Q: What does DFT (PBEsol) give for a (001)-oriented orthorhombic ordered K0.5Li0.5CuBr2 surface (space group I222) (film thickness 8.3 Å)?
A: The surface energy is 0.09 J/m².